According to GGA-PBEsol, Cs1 F6 La1 Pb1 (P31c, No. 159) (ordering with P3 symmetry, 100% of pairs unlike) has a total energy with respect to the P3 configuration with 60% unlike-atom pairs of 13.08 meV atom⁻¹.